Bi2AlGaO6 [Cm] was studied in DFT-LDA, where its volume equals 12.2 A^3/atom.
Within PBEsol+D3, Zn2HgSSe2 [P3m1] is found to have an elastic tensor component C44 of 11.97 GPa, a Poisson's ratio (Voigt–Reuss–Hill average) of 0.382, a polycrystalline longitudinal elastic wave velocity v_l of 3.789 km s⁻¹, an aggregate shear-wave velocity V_S of 1.658 km s⁻¹ and an elastic-constant Debye temperature T_D of 195.4 K.